Simulation summary

Within LDA, Sr4P2ClBr [P2/m] (remark: doubtful: it includes the strain energy of another functional's geometry) is found to have a formation energy per atom of -1.75 eV per atom.

Mg2Ba3As4 [C2/m] was studied in PBEsol, where its formation energy per atom equals -1.01 eV per atom.

Within LDA, WIrRhAl [I4/mmm] is found to have a formation energy per atom of -0.65 eV per atom.

Ni5Ti3 [Amm2] was studied in MACE-MPA-0 (machine-learned potential), where its formation energy per atom equals -0.37 eV per atom.

Pb6S2Te3Se [Cm] was studied in vdW-DF-cx (remark: doubtful: it includes the strain energy of another functional's geometry), where its formation energy per atom equals -0.49 eV per atom.

Ni2Pd2Au3In2 [Cm] was studied in HSE06, where its formation energy per atom equals -0.25 eV per atom.

Within r²SCAN+SOC, RuZr4 [I4/m] (remark: doubtful: it includes the strain energy of another functional's geometry) is found to have a formation energy per atom of -0.28 eV per atom.

Within r2SCAN, Hg3BeTe2S2 [Amm2] (remark: doubtful) is found to have a formation energy per atom of -0.23 eV per atom.